Computed values

At the r²SCAN level, Sr2AuO3 [C2/m] shows a computed Kane energy parameter of the lowest vertical band-to-band transition of 3.40 eV and a computed absorption onset offset E_onset − Eg of 0.01 eV.
At the r2SCAN+rVV10 level, LiSrN [P4/nmm] (gap: HSE06, wavelength: 589, thickness: 500) shows a computed Kane energy parameter of the lowest vertical band-to-band transition of 1.81 eV.
According to r²SCAN, TlAu(CN)4 [C2/m] (gap: HSE06, wavelength: 589, thickness: 500) has a computed Kane energy parameter of the lowest vertical band-to-band transition of 0.90 eV.
According to r²SCAN, SrMgSi [Pnma] (gap: HSE06, wavelength: 589, thickness: 500) has a computed Kane energy parameter of the lowest vertical band-to-band transition of 0.00 eV.
At the PBEsol level, YAgMgS3 [P3m1] (gap: HSE06, wavelength: 589, thickness: 500) shows a computed Kane energy parameter of the lowest vertical band-to-band transition of 1.25 eV.
According to r²SCAN, cadmium niobate (Cd2Nb2O7) [Fd-3m] has a computed Kane energy parameter of the lowest vertical band-to-band transition of 0.00 eV.
At the r²SCAN level, MoO3 [Pm-3m] (gap: HSE06, wavelength: 589, thickness: 500) shows a computed Kane energy parameter of the lowest vertical band-to-band transition of 1.84 eV.
At the r2SCAN+rVV10 level, TeBr2Cl2 [P2/c] shows a computed Kane energy parameter of the lowest vertical band-to-band transition of 1.83 eV.